1. monoclinic Au5 In1(1 1 0) [P2/m], 8.5 Å film: r²SCAN (remark: doubtful: the cells may differ in a second way, such as a distortion that only some of them made, so their differences needn't come from the stated change) specific surface energy 0.73 J m-2
2. tetragonal Cu1 Sn1 Ti2 [P4/mmm], neutral Ti antisite on the Sn site, 32-atom cell: PBEsol electronic DOS in a window of about ±0.4 eV centered on the Fermi energy 1.089 states/eV per atom
3. tetragonal Al4 Mg5 Zn4(1 0 1) [I4/m], 7.6 Å film: r²SCAN (remark: doubtful) electronic DOS in a window of about ±0.2 eV centered on the Fermi energy 0.377 states/eV per atom
4. LaCu3 [P63/mmc]: r²SCAN atomic volume 18.8 Å3/atom
5. rhombohedral Ge1 Sc2 Te1 [R3m], Sb on the Te site, 1 in 7: vdW-DF3-opt1 electronic DOS in a window of about ±0.4 eV centered on the Fermi energy 0.398 states/eV per atom
6. hexagonal Cu1 Ga1 Mn1 [P6₃/mmc], Au on the Cu site, 1 in 12: LDA electronic DOS in a window of about ±0.4 eV centered on the Fermi energy 0.660 states/eV per atom, DOS spin polarization near E_F -32.84 %, total magnetization of the cell 31.64 μ_B, largest on-site spin moment 2.677 μ_B
7. Zr2Fe3Si [P63/mmc], (10-10) surface, 8.5 Å film: r2SCAN+rVV10 (remark: doubtful: it includes the strain energy of another functional's geometry) specific surface energy 2.67 J m-2
8. Ti3Pd5 [P4/mmm], Be substituting for Pd (next to 2 Pd and 8 Ti), 5% Be: SCAN electronic DOS in a window of about ±0.4 eV centered on the Fermi energy 0.628 states/eV per atom
9. trigonal Co3 Ge1 Mn2(101̄0) [P3̄m1], 6.9 Å film: PBEsol mean distance to the closest neighbouring atom 2.366 angstrom, film thickness t from the outermost nuclear positions 5.789 angstrom, shortest interatomic distance 2.230 angstrom
10. monoclinic Mn2 S4 V1(0 0 1) [C2/m], 5.2 Å film: r²SCAN (remark: doubtful) specific surface energy 1.13 J m-2
11. orthorhombic B1 Co1(1 1 0) [Pnma], 6.5 Å film: PBEsol (remark: doubtful: the gap is so narrow that the bands may be crossed or inverted) calculated E_g (direct) 0.022 eV
12. triclinic Cs1 H3 O6 P2 [P1̄], neutral vacancy on the O sublattice (site 3 of 6), 24-atom cell, from the pure elements: MACE-MPA-0 (machine-learned potential) formation enthalpy 4.25 eV
13. orthorhombic Ag1 K2 Sb1 [Cmcm], Cd on the Ag site, 1 in 8: r²SCAN a 10.50 angstrom, lattice constant b 8.423 angstrom, c-axis length 6.252 angstrom, average distance from the dopant site to its 2 nearest neighbors 2.757 angstrom, relative change in volume per atom 0.733 %
14. Pt7Ag5 [C2/m], (001) surface, 6.9 Å film: HSE06 (remark: doubtful: it includes the strain energy of another functional's geometry) specific surface energy 1.33 J m-2
15. cubic Co7 Ge6 Hf4 [Im3̄m]: optB88-vdW electronic DOS in a window of about ±0.4 eV centered on the Fermi energy 0.527 states/eV per atom
16. orthorhombic As1 Cu6 P1 S4 Se4 [Amm2]: LDA electronic DOS in a window of about ±0.4 eV centered on the Fermi energy 0.232 states/eV per atom